When a lattice vacancy in diamond-cubic Ge (lowest-energy configuration for each charge state) is calculated with HSE06 hybrid DFT (remark: the spin is unsure), the relaxation volume (charge 0) is -21.2 Å³, the slope of the formation energy with tensile biaxial strain in the (001) plane (charge 0, minimum over orientations) is 40 meV/%, the slope of the formation energy with tensile biaxial strain in the (001) plane (charge 0, maximum over orientations) is 294 meV/%, the slope of the formation energy with tensile strain under uniaxial stress along [110] (charge 0, minimum over orientations) is 20 meV/% and the slope of the formation energy with tensile strain under uniaxial stress along [110] (charge 0, maximum over orientations) is 144 meV/%. We ran r2SCAN meta-GGA on substitutional Tc on the Hf site in monoclinic HfO₂ (lowest-energy configuration for each charge state) (remark: not checked against measurements) and found that its relaxation volume (charge -1, Fermi level at the valence band top) is 2.2 Å³ and its relaxation volume (charge -1, Fermi level at the conduction band bottom) is 1.3 Å³.